DFT results

When a C atom (bonded to O and S, and to 3 Ru of the surface) of intact adsorbed COS on Ru(0001)-(2×2) with 0.25 ML of O in hcp sites (adsorbed at an areal density of 0.99/nm²) is calculated with PBEsol ΔSCF on r2SCAN+rVV10 geometries (remark: its lab check passed, but had no case like this; partly dissociated, with a bond stretched by over 18%; at best metastable, as a reacted form is lower), the C 1s core-level binding energy (CLBE, Fermi-level reference, aligned to one measured peak) is 285.69 eV.

When a C atom (bonded to 3 H and C; one of 2 alike) of intact adsorbed acetone on hydroxylated (-111) face of monoclinic-phase HfO2 bearing 2.3 terminal and 2.3 bridging OH groups per square nanometer (adsorbed at an areal density of 0.76/nm²) is calculated with PBEsol ΔSCF on r2SCAN+rVV10 geometries (remark: its lab check passed, but had no case like this; a bond of the surface opens), the carbon 1s ionisation energy referred to the adsorbate-free surface's vacuum level after calibration against a single measured line is 289.92 eV.

We ran PBEsol ΔSCF on r2SCAN+rVV10 geometries on a C atom (in C7H10HfN; bonded to 2 H, N and Hf) of the adsorbed product of the step O-Hf(C5H5)(NMe2)2* → O-Hf(C5H5)(NMeCH2)* + HNMe2 (earlier: HfCp(NMe2)3 binds at O-H and loses NMe2 as HNMe2) on α-cristobalite SiO2(101) with 4.9 single silanols per nm² (coverage 0.61 per nm²) (remark: its lab check passed, but had no case like this; the product may have lower forms) and found that its carbon 1s ionisation energy referred to the adsorbate-free surface's vacuum level after calibration against a single measured line is 288.90 eV.

We ran PBEsol ΔSCF on HSE06 geometries on the mean line of the regular C atoms inside the 4H-SiC in a stack of Al2O3/4H-SiC(0001) (remark: one small model of the interface) and found that its EB(C 1s) relative to E_VBM(4H-SiC), calibrated to one measured peak is 282.26 eV.